According to r²SCAN+rVV10, a PbGeSSe monolayer of the SnS structure type whose top side carries Ge and Se and whose bottom side carries Pb and S (optimized after seeding polar displacements) (remark: not checked against measurements) has a d(Pb–Se) for 5-fold coordinated Pb of 2.76 angstrom, a shortest Pb–S bond length for 5-coordinate Pb of 2.81 angstrom, a longest Pb-S distance for 5-coordinate Pb of 3.14 angstrom, a d(Ge–S) for 5-fold coordinated Ge of 2.39 angstrom, a shortest Ge–Se bond length for 5-coordinate Ge of 2.65 angstrom and a longest Ge-Se distance for 5-coordinate Ge of 3.30 angstrom.